HSE06-D3(BJ)//r2SCAN+rVV10 predicts that H2 adsorbed on amorphous SiO2 with 4.1 OH per nm², carrying the product of O-H* + Ru(EtCp)(dmpd) → O-Ru(EtCp)* + Hdmpd (cell footprint 1.45 nm²) (remark: not checked against measurements; one patch of a glass that a learned potential made; the precursor's own reaction is doubtful; the slab has a lower form) has an adsorption energy of the intact molecule, negative when bound of -0.40 eV. r2SCAN on HSE06 geometries gives As on O's site in monoclinic HfO2 (P21/c) (charge +2, spin 1/2, on the O site with 3 Hf at a mean 2.08 Å, about C1 symmetry, nucleus: O with 3 Hf at 2.03 to 2.14 Å, 2.67 Å from the atom with the most spin) (remark: this charge is never the stable one; in a test radical the isotropic part was over 25% off the all-electron value) a ¹⁷O Fermi contact term of -16.7 MHz and a uniaxial hyperfine constant b of the oxygen-17 nucleus (A∥ = a + 2b) of -6.75 MHz. HSE06-D3//r2SCAN+rVV10 gives ZnEt2 adsorbed on Ge(100)-(2×1), with one H on each dimer atom (coverage 0.78 per nm², reacted: split into ZnC2H5 (on Ge) and C2H5 (on Ge), 1 Zn-C bond opened) (remark: not checked against measurements; other products may be lower) a reaction energy for chemisorption from the gas, with reaction at the surface (negative = exothermic) of -0.93 eV. DFT-PBEsol predicts that polar orthorhombic (Pca21) ZrO2 with Mn on 6.25% of the cation sites and compensating vacancies on 3.12% of the O sites (stress-free cell, one SQS of composition Zr30Mn2O62, uniform +P to -P reversal, polar ↔ spacer layers) (remark: not checked against measurements) has a ΔEsw (switching barrier) of 47.7 meV per formula unit, an end-point energy difference of the switching path (final minus initial) at fixed dopant arrangement of 39.5 meV per formula unit and a spontaneous polarisation along c, taken as half the switched charge of 47.9 μC/cm2. r2SCAN (VASP) predicts that B on C's site at the double Shockley stacking fault (6,2) on (0001) in SiC (P63mc) (4H polytype, Zhdanov numbers counted towards the Si face, charge -1, relative to its cubic site in the bulk on the polar fault's lower-energy side) (remark: not checked against measurements; uncertain by about 0.01 eV from the potential step across the fault) has a segregation energy in a cubic-stacked layer 0.9 Å from the fault centre towards the cation face of 0.169 eV, a site energy E_site in cubic (ABC) stacking at a distance of 1.6 Å from the central plane of the fault in the anion-face direction of 0.234 eV, a segregation energy in a cubic-stacked layer 3.5 Å from the fault centre towards the cation face of 0.105 eV, a site energy E_site in cubic (ABC) stacking at a distance of 4.1 Å from the central plane of the fault in the anion-face direction of 0.293 eV and a site energy at 13.5 Å from the fault center toward the cation face (hexagonal stacking) of 0.077 eV. HSE06//r2SCAN+rVV10 gives the removal of one surface atom as SiF4(g) on F-substituted β-Si3N4(10-10) (4.5 N nm⁻² removed from the bare surface, 3 F added per N removed) (simulation cell with a 1.32 nm² cross-section parallel to the surface) (remark: not checked against measurements; a rebuilt layer, which a real surface needn't reach; an upper bound) a removal energy at the easiest site found, with any ligands taken from the surface of 5.36 eV. DFT-HSE06 predicts that a Ti interstitial in indium(III) antimonide-I has a minimum Ti–Sb interatomic distance in charge state +2 of 2.84 Å. PBEsol (partly with r2SCAN force constants) + T-matrix and Boltzmann transport predicts that Nb on C's site in C (Fd-3m) (charge -1, 2 unpaired electrons, no free-carrier scattering, 1e20 defects/cm³, 300 K, relaxation-time approximation) (remark: the same calculation in r2SCAN missed its lab check on dopants that give free carriers; leaves out scattering by the defect's spin or reorientation; from a small supercell, whose images affect the defect strongly) has a frequency at which the cumulative κL reaches 50% of its total of 11 THz and a phonon mean free path ℓ at which the normalised accumulated κ is 50% of 170 nm. RPBE//r2SCAN+rVV10 gives the reaction S(surface) + 1/2 Cl2(g) → Cl(surface) + 1/2 S2(g) on monolayer MoS2 with 2.9 × 10¹⁴ cm⁻² of its sulfur atoms replaced by chlorine (simulation cell with a 1.40 nm² cross-section parallel to the surface) (remark: not checked against measurements) a ΔEr averaged over coverage from 0 to this value of 1.61 eV. ωB97M-V//ωB97X-D3(BJ) gives gaseous HfH2F2 (name: difluorodihydridohafnium) (remark: not checked against measurements) a vertical IE of 11.42 eV, an adiabatic ionisation potential (AIP) for forming the rearranged cation of 9.42 eV, a vertical EA of 0.15 eV, an adiabatic electron affinity EA_ad of 0.31 eV and a vertical detachment energy of the anion of 1.02 eV. r2SCAN on HSE06 geometries gives the complex formed by a Ge substitutional on Ga and a vacant Ga site in hexagonal gallium(III) nitride (charge -1, spin 1/2, about Cs symmetry, nucleus: N with 4 Ga at 1.94 to 1.97 Å, 2.97 Å from the atom with the most spin) (remark: in a test radical the isotropic part was over 25% off the all-electron value) a ¹⁴N isotropic hyperfine coupling constant of 5.12 MHz and a ¹⁴N dipolar HFCC A_dip (A∥ = A_iso + 2A_dip) of 2.35 MHz. r2SCAN on r2SCAN+rVV10 geometries predicts that a C atom (bonded to H, O and 2 C) of intact adsorbed iPrOH on amorphous InGaZnO4 with 6.9 OH per nm² (coverage 0.86 per nm²) (remark: one small patch, and a learned potential made the glass; the surface is metastable, as it has a lower form) has a ground-state Bader charge of C of 0.49 e, a Bader atomic charge q(C) in the core-hole final state, hole charge counted of -0.59 e and a Bader electron gain ΔN of the adsorbate in response to core ionization (overestimates the transferred charge) of 0.13. r2SCAN+rVV10 on rescaled r2SCAN geometries predicts that interstitial F (F(i)) diffusion in Mo (molybdenum) (Im-3m, no. 229) (remark: not checked against measurements) has a 3D migration energy barrier Em without zero-point correction of 0.20 eV and a ZPE-corrected 3D migration barrier (ZPE from r2SCAN) of 0.17 eV. transition-state theory on r2SCAN+rVV10 gives one HF molecule in low-k organosilicate glass (SiCOH) with a 1:3 CH3:Si ratio (Si30C10O55H30 supercell) (one amorphous cell, at the diffusion path's bottleneck, nearest atom 2.55 Å from its center in the gas-free matrix, minimum penetrant–matrix distance H–O 2.01 Å) (remark: not checked against measurements; the glass is a bond-switching model; may hold only below about 10^3 Pa; a lower path may be missing; uncertain by an order of magnitude or more; a real film may be far more permeable) a common logarithm of that cell's permeation coefficient in mol/(m s Pa) for a dilute gas at 25 °C of -10.5. DFT-r2SCAN predicts that an N dangling bond (backed by three Ga) with added H near the interface of SiO2 on the polar faces of GaN (interface 2 (SiO2 on N-polar GaN(000-1)), 1.1 Å into the GaN) (remark: one site in one model; a lower structure may be missing; not checked against measurements) has a H binding energy at fixed charge state q = 0 (free-atom reference, positive = bound) of 4.60 eV, a binding energy relative to an isolated H atom (positive if bound) with the Fermi level at the valence band maximum of GaN of 4.60 eV, a H binding energy relative to the gas-phase atom (positive when bound, EF midway between the VBM and CBM of GaN) of 4.60 eV and a hydrogen binding energy referenced to the isolated atom in the n-type limit (Fermi energy at the CBM of GaN, positive if favorable) of 3.56 eV. a collision-limit estimate on CCSD(T)//PBE0-D3(BJ) predicts that the gas-phase reaction SiF3(NC4H8) → SiF3 + NC4H8 (NC4H8: pyrrolidino) (remark: not checked against measurements) has a common logarithm of an upper bound on the high-pressure-limit rate constant in s⁻¹ at 200 °C of -29.5, a common logarithm of an upper bound on the high-pressure-limit rate constant in s⁻¹ at 300 °C of -21.0 and a common logarithm of an upper bound on the high-pressure-limit rate constant in s⁻¹ at 400 °C of -15.0. TASK on r2SCAN geometries predicts that crystalline germanium (Fd-3m) doped to 1.4×10²¹ cm⁻³ with substitutional thallium (3.12 atomic percent) (periodic dopants in charge state q = 0, undoped lattice parameters from r2SCAN, w/o SOC, CB edge taken as Ec(L)) (remark: the same calculation in HSE06 missed its lab check) has an absorption-edge blueshift of the pristine host in the rigid-band approximation (RBA) at equivalent hole doping of 0.974 eV, an optical mass m_opt of the pristine host in the rigid-band approximation (RBA) at equivalent hole doping of 0.297 m_e and an unscreened ħω_p (undoped host, rigid bands, same hole concentration) of 2.52 eV. DFT-PBEsol gives anatase TiO2 co-doped with 1 Sc substituting for Ti and 1 interstitial Li per 8 formula units (lowest-energy configuration found, relaxed to zero stress, space group P1, parent anatase axes with a ≤ b, single domain at 0 K and constant strain) (remark: the same calculation in r2SCAN+rVV10 missed its lab check; functionals give different space groups; seems to include a switch that may be irreversible; the cell is polar, so this may be a frozen ferroelectric's response) an effective dielectric constant along the b axis over a ±1 MV/cm field range of 113, a b-axis induced polarization at E = 1 MV/cm (stiffer bias polarity) of 6.77 μC/cm2, a stored energy density ∫E dP from 0 to 1 MV/cm along b, on the stiffer side of the P–E curve of 3.11 J/cm³, a field-induced polarization at 1 MV/cm along b in the softer sense of 12.99 μC/cm2 and an energy storage density at 1 MV/cm along b, in the softer direction of 3.15 J/cm³. PBE0-D3(BJ)/SMD//B3LYP-D4 predicts that the aqueous cleavage of the Si-O bond of Si(OPO(OH)2)(OSiH3)2-OSiH3 (a cluster model of SiO2) by H3PO4 (microsolvated by 3 extra waters, 1 mol/L etchant, associative route) (remark: this method missed its lab check; in ωB97M-V/SMD it lies below a neighboring minimum, so is no barrier from that side) has a relative Gibbs energy of TS1 (Si-O bond forming and H transfer, 25 °C, separated reactants taken as zero) of 8.7 kJ/mol and a Gibbs free energy of the second transition state (H transfer) relative to the separated reactants at 25 °C of 20.9 kJ/mol. rev-vdW-DF2 predicts that Al–I scission in adsorbed Al(N(CH3)2)3I yielding surface-bound Al(N(CH3)2)3 and I fragments on Al-terminated γ-TiAl(110) has a r(Al···I) of the scissile bond in the transition structure of 3.45 Å, a ν_imag of the transition state (magnitude, slab frozen) of 45 1/cm, a net atomic Bader charges summed over the adsorbate in the transition state of -1.17 e and a ZPE correction to the forward barrier of -0.04 eV. r2SCAN+rVV10 gives the Pt(111)/wz-Zn0.67Mg0.33O(0001)/Pt(111) heterostructure under short-circuit conditions (8-cation-layer monodomain film, zigzag-chain ordering of the minority cation, abrupt interfaces, face-centered cubic platinum strained to match) (remark: this method missed its lab check; includes any change in the interface's bonding) a ΔφBn on switching P from pointing toward the electrode to pointing away from it of -0.58 eV, a change in electron Schottky barrier height on polarization reversal, scaled to a thick film (P away from minus toward the electrode) of -0.57 eV and an effective interfacial screening length of -0.030 Å. DFT-HSE06 predicts that a Sb substitutional on Li in ferroelectric lithium metatantalate (remark: the host's gap is unsure) has a (2+/4+) transition level above the valence band of 3.27 eV and a (2+/4+) transition level below the conduction band of 2.22 eV. HSE06 on r2SCAN geometries gives positive (interstitial-type) Frank partial with an Cr interstitial in Si (elemental silicon) (Fd-3m, no. 227) (Burgers vector 1/3⟨111⟩, line along ⟨110⟩, fault plane (111), core structure: 5/7 ring, with every atom fourfold, one defect per 15.4 Å of line) (remark: the same calculation in r2SCAN missed its lab check) a binding energy to the dislocation in charge state +1 (positive = attractive) of 0.49 eV. r2SCAN+rVV10 with spin–orbit coupling gives substitutional Al on the N site (Al_N) in freestanding monolayer h-BN (remark: the same atoms are lower as another defect; the conduction band edge is a weakly bound state; such values missed their lab check) a (0/1+) donor level below the conduction band of 4.23 eV and a (1-/0) acceptor level below the conduction band of 1.44 eV.